Calculated properties

Compound  Space group  System  Theory  N(E) within ~0.4 eV of EF [states/eV per atom]
Mg15Si  P-6m2  neutral Si interstitial, 48-atom cell  HSE06  0.341